With r2SCAN meta-GGA, we obtain for NaNb3O8 (Ibam) a D_calc of 5.33 g/cm^3, an energy above the lowest-energy combination of other phases of 13 meV atom⁻¹ and a cohesion energy of 6.43 eV atom⁻¹.

With r2SCAN+rVV10, we obtain for RbK2SmV2O8 (P-3m1) an enthalpy of formation of -2.81 eV atom⁻¹.